First-principles data

Calculations on ruthenium-99 Mössbauer spectra of Zr₆RuAl₂ (#189) with r2SCAN yield a Ru Mössbauer shift δ (w.r.t. Ru metal) of 0.20 mm/s, a Ru Mössbauer quadrupole coupling constant e²qQ of 1.12 mm/s, an electric field gradient (EFG) V_zz at ruthenium nuclei of 14.4 ×10²¹ V/m² and a ruthenium electric field gradient (EFG) asymmetry parameter of 0.00.

With r²SCAN+rVV10, we obtain for Cs₂(C₆HO₄Cl₂)₂(C₆H₂O₄Cl₂)·6H₂O (#2) a stiffness matrix element C45 of 1.6 GPa, a stiffness matrix element C46 of 1.0 GPa and a stiffness matrix element C56 of 0.2 GPa.

Calculations on Y₅SiSe₅ (#12) with r²SCAN+rVV10 yield an optical dielectric constant (real part, 633 nm) of 4.9 and an imaginary permittivity ε″ at 633 nm of 5.9.

Calculations on MnCo₂ (#65) with r2SCAN yield an interband part of Im ε(ω) at a photon energy of 3 eV of 20 and an interband part of Im ε(ω) at a photon energy of 5 eV of 6.9.

With r2SCAN, we obtain for RuIr₅Ga₄ (#123) an electric field gradient (EFG) V_zz at ruthenium nuclei of -5.52 ×10²¹ V/m², a ruthenium electric field gradient (EFG) asymmetry parameter of 0.00, an unsigned quadrupole coupling constant (QCC) of Ru of 61.4 MHz and a frequency of the uppermost Ru NQR line of 18.4 MHz.

Calculations on BiMgInBr₆ (#163) with r²SCAN+rVV10 yield an E_hull of 68 meV/atom, a cohesive energy (E_coh) of 2.84 eV/atom, a ρ_calc of 4.49 g/cm³ and a SOC-corrected formation energy of -1.025 eV/atom.

With r²SCAN+U, we obtain for Sr₃Fe₂OsO₉ (#164) a per-atom electron population of the occupied Fe(3d) states of 5.7, a centroid of the occupied Fe 3d PDOS (E_F = 0) of -6.03 eV, a per-atom electron population of the occupied Os(5d) states of 5.0, a centroid of the occupied Os 5d PDOS (E_F = 0) of -5.66 eV, a per-atom electron population of the occupied O(2p) states of 5.1 and a centroid of the occupied O 2p PDOS (E_F = 0) of -3.53 eV.

Calculations on YbAuGaAl2 (I4mm) with r2SCAN yield an unscreened Drude ħω_p of 4.47 eV, a minimum principal-axis bare plasma energy ħω_p,min of 4.40 eV, an energy of the lowest-lying plasmon of 13.79 eV, a solar absorptance α_s (opaque) of 41 %, a T_lum (film thickness 10 nm) of 19 % and a hyperbolic window width of 0.00 eV.

Calculations on ZnMn3O10 (P-1) with r²SCAN+U+rVV10 yield a NN O–O separation of 1.20 Å, a Mn–O nearest-neighbor distance of 1.88 Å and a Zn–O nearest-neighbor distance of 1.88 Å.

Calculations on NaSrScF₆ (#163) with HSE06 yield a calculated band gap of 9.36 eV.

Calculations on Mn₃Co₂₀B₆ (#225) with r2SCAN yield a plasma energy ħω_p of 2.32 eV, a v_F,rms of 1.70 ×10⁵ m/s, a ρλ of 19.4 ×10⁻¹⁶ Ω m² and a spin polarization of the current of 53 %.

With r2SCAN, we obtain for HfNiIrGa (#119) an unsigned quadrupole coupling constant (QCC) of Ni of 21.2 MHz, a frequency of the uppermost Ni NQR line of 10.6 MHz, an electric field gradient (EFG) V_zz at gallium nuclei of 3.07 ×10²¹ V/m², a gallium electric field gradient (EFG) asymmetry parameter of 0.00, an unsigned quadrupole coupling constant (QCC) of Ga of 12.7 MHz and a frequency of the uppermost Ga NQR line of 6.34 MHz.

Calculations on C₁₆H₁₈S₂ (#2) with r²SCAN+rVV10 yield a stiffness matrix element C45 of -0.6 GPa, a stiffness matrix element C46 of 0.7 GPa and a stiffness matrix element C56 of -2.1 GPa.

With r2SCAN, we obtain for NbV4Mo3 (Pmmm) a ρλ along the worst axis of 7.70 ×10⁻¹⁶ Ω m².

With r2SCAN, we obtain for CuFeSe₄ (#14) a magnetic moment per atom of 0.00 Bohr magnetons per atom.

Calculations on MgV₂Br₆ (#12) with r²SCAN+U+rVV10 yield an unsigned quadrupole coupling constant (QCC) of V of 0.197 MHz and a frequency of the uppermost V NQR line of 0.039 MHz.

With r2SCAN, we obtain for ScMn3Si2 (P6/mmm) an absorption cross section per unit volume of a small sphere in water from 400 to 700 nm of 13 μm²/μm³ and an absorption cross section per unit volume of a small sphere in water from 700 to 1350 nm of 4.5 μm²/μm³.

With r²SCAN+U, we obtain for CsU₂(PO₄)₃ (#14) an absolute difference between majority- and minority-spin VBM energies of 2.08 eV and a fully spin-polarised energy range at the bottom of the conduction band of 0.87 eV.

Calculations on MgSO4 (Cmcm) with r2SCAN yield a B/G of 1.38, a compressional wave velocity of 7.07 km s⁻¹, a shear wave velocity of 4.29 km s⁻¹, an average acoustic velocity of 4.74 km s⁻¹, a Θ_D of 634 K and a lower limit of lattice thermal conductivity of 1.8 W/m·K.

Calculations on LaNiZn₂Ga (#44) with r2SCAN yield a stiffness matrix element C11 of 129 GPa, a stiffness matrix element C12 of 45.3 GPa, a stiffness matrix element C13 of 85.3 GPa, a stiffness matrix element C22 of 134 GPa, a stiffness matrix element C23 of 74.8 GPa and a stiffness matrix element C33 of 107 GPa.

Calculations on Mn2GeO4 (Imma) with r²SCAN+U yield an electron effective mass m* of 0.36 mₑ.

Calculations on LaSi₁₀ (#194) with r2SCAN yield an optical dielectric constant (real part, 633 nm) of -5.9 and an imaginary permittivity ε″ at 633 nm of 42.

Calculations on Y₂Ag₃Zn (#25) with r2SCAN yield a 450 nm reflectance of 47 %, a 550 nm reflectance of 71 %, a 633 nm reflectance of 74 % and a 650 nm reflectance of 74 %.

Calculations on Ta2RhAu (I4/mmm) with r2SCAN yield a 450 nm reflectance of 50 %, a 550 nm reflectance of 60 %, a 633 nm reflectance of 64 % and a 650 nm reflectance of 65 %.

Calculations on K2MnAuBr6 (I4/m) with r²SCAN+U+rVV10 yield a magnetic moment on the manganese atom of 4.39 μB and a magnetic moment on the gold atom of -0.33 μB.

Calculations on Mn₂NiSi (#216) with r2SCAN yield a NN Mn–Mn separation of 2.50 Å, a Mn–Ni nearest-neighbor distance of 2.50 Å and a Mn–Si nearest-neighbor distance of 2.50 Å.

Calculations on CaCuScTe₃ (#63) with r²SCAN+rVV10 shifted to the HSE06 gap yield a calculated absorption threshold measured from the band-gap energy of 0.31 eV, an E_onset (direct absorption, α = 10/μm) of 2.09 eV, an absorption coefficient at 589 nm from direct transitions of 11 per μm and an ideal solar cell efficiency η (thickness L = 0.5 μm, direct absorption) of 20.3 %.

Calculations on BaNi₂InSn (#129) with r2SCAN yield a ⟨q_Bader⟩(Ba) of 1.22 e, a ⟨q_Bader⟩(Ni) of -0.51 e, a ⟨q_Bader⟩(In) of 0.00 e and a ⟨q_Bader⟩(Sn) of -0.19 e.

Calculations on NaCl-type CuCl with r2SCAN yield an E_hull of 194 meV/atom, a cohesive energy (E_coh) of 3.01 eV/atom and a ρ_calc of 5.01 g/cm³. In the lab, CuCl (F-43m) shows a cohesive energy of 143 kcal/mol (four-coordinate structure). In the lab, CuCl (sphalerite, F-43m) shows a density of 4.139 g/cm³ (298 K, X-ray density).

Calculations on MnFeGe (#62) with r2SCAN yield a J_s of 1.58 T and a spin polarization at the Fermi level of -8 %.

With r2SCAN, we obtain for MgMoIr₂ (#123) an atomic volume of 14.9 Å³/atom.

Calculations on LuCu₆O₈Br (#225) with r2SCAN yield a ⟨q_Bader⟩(Lu) of 2.24 e, a ⟨q_Bader⟩(Cu) of 1.20 e, a ⟨q_Bader⟩(Br) of -0.70 e and a ⟨q_Bader⟩(O) of -1.09 e.